Computed values

K7Mg6CdH8F13 (P-4m2), carriers: holes
functional: HSE06
remark: or more
HSE06 hole effective mass along the heaviest direction: 50 m0
smallest HSE06-calculated vertical energy distance from the hole band to the next band near the VB edge: 3.00 eV

Tl2(HF2)F (Immm)
functional: HSE06
remark: or more
HSE06 hole effective mass along the heaviest direction: 50 m0

Li2TiO2 (R3m)
functional: HSE06
remark: or more
HSE06 hole effective mass along the heaviest direction: 50 m0
smallest HSE06-calculated vertical energy distance from the hole band to the next band near the VB edge: 3.00 eV

ZnAlAsSe (P-3m1)
functional: HSE06
remark: or more
HSE06 hole effective mass along the heaviest direction: 50 m0

K7Mg7H8F13 (P-4m2), carriers: holes
functional: HSE06
remark: or more
HSE06 hole effective mass along the heaviest direction: 50 m0

W3Mo3S20 (Pm), carriers: holes
functional: HSE06
remark: or more
HSE06 hole effective mass along the heaviest direction: 50 m0